First-principles data

NiAsP in Cc, #9 by r2SCAN -> incompressibility 102 GPa
Ca3InTe4 in Pm-3m, #221 by r2SCAN -> incompressibility 41 GPa